First-principles data

Crystal & Symmetry & System & Theory & Result \\
\hline
bismuth indium selenide BiInSe2 & R-3m & (10-17) surface plane & r²SCAN & γ_surf 0.23 J/m2 \\
Ba5Sn3 intermetallic & I4/mcm & (112) surface plane & r²SCAN & ionisation energy 1.97 eV \\
Ag2ZnSnS4 & I-42m & (112) surface & r²SCAN & γ_surf 0.49 J/m2 \\
Y2MgAg6 & I4/mmm & (114) surface & r²SCAN & work function Φ 3.42 eV \\
ZrNb3O6 & P6322 & no spin & r²SCAN & mean atomic volume 12.3 Å^3/atom \\
Nb5Te4 & I4/m & - & r²SCAN & average interband ε_2 from 800 to 2500 nm 35.7; average C_abs/V of a small sphere in water (λ = 700–1350 nm) 6.5 μm² per μm³; average C_abs/V of a small sphere in water (λ = 400–700 nm) 15.2 μm² per μm³ \\
CuAl4 intermetallic & P4/nmm & - & r²SCAN & width of the photon-energy range with indefinite permittivity 0.00 eV; chroma 3; CIELAB L* 91; red–green coordinate a* 1; CIELAB yellow-blue coordinate b* 2; minimum plasma energy over polarizations 4.60 eV \\
ordered SnTe0.5S0.5 & Pmn21 & temperature: 300 & Boltzmann equation in r²SCAN+rVV10 & average lattice thermal conductivity at 300 K from the Boltzmann transport equation with r2SCAN 1.20 W/mK; smallest eigenvalue of the κ_L tensor at 300 K (r2SCAN-BTE) 0.42 W/mK; ratio of maximum to minimum directional lattice thermal conductivity at 300 K from the Boltzmann transport equation with the r2SCAN functional 5.16; average phonon linewidth-to-frequency ratio at 300 K from the Boltzmann transport equation with r2SCAN 2.52 %; wave-like tunneling fraction of the lattice thermal conductivity at 300 K from the Boltzmann transport equation with r2SCAN 5.22 % \\
lithium tantalum carbide LiTa4C4 & I4/m & - & GGA-PBEsol & mass density 11.90 g/cm3; ΔE vs. competing phases 66 meV atom⁻¹; N(E_F) 0.31 per eV per atom \\
Li3Ti4Ni4In3Sn & R3m & - & r²SCAN+rVV10 & mean atomic volume 14.8 Å^3/atom \\
MnCo3 intermetallic & P4/mmm & - & phonons alone in PBEsol, with the spins held in order, at 300 K & electron MFP for e-ph scattering ℓ_e-ph(300 K) 18.0 nm; phonon-limited electrical resistivity at 300 K 8.75 μΩ-cm \\
MgSi2H2Br2 & R-3m & - & HSE06 & computed energy gap 2.89 eV \\